Computed values

AK13 run on Rb2CaMgF6 (Fm-3m, no. 225) finished: calculated energy gap = 10.1 eV
r2SCAN+D4 run on ZnSeSC2O6F6 (R3, no. 146) (remark: doubtful: it includes the strain energy of another functional's geometry) finished: energy relative to the composition-weighted average of ZnS2C2O6F6 and ZnSe2C2O6F6 in their R-3 forms = 1.527 meV per atom
r2SCAN+rVV10 run on CoCr2SnO6 (R3) (remark: doubtful) finished: average electron effective mass = 8.98 m_0
r²SCAN run on In2Ga2As3P (C2, no. 5) finished: heat of formation = -0.4 eV atom⁻¹
DFT-LDA run on ScBiO3 (Cc, no. 9), (001) in-plane biaxial strain of -1.5% finished: calculated smallest direct gap = 2.610 eV
HSE run on ordered Sn0.125Si0.875 (Cm, no. 8), (001) in-plane biaxial strain of +0.8% finished: longest Sn bond length in the first coordination shell = 2.589 Å, ε_⊥ (normal to the (001) plane) = -0.490 %
GGA-PBEsol run on TlNO3 (thallous nitrate) (R3m, no. 160) (remark: doubtful) finished: m_h* (harmonic average over directions) = 3.279 m_0
GGA-PBEsol run on PtAu (P-3m1) finished: calculated energy gap = 0.0 eV [lab value: Au0.5Pt0.5 (alloy): band gap = 0 eV (metallic, no gap)]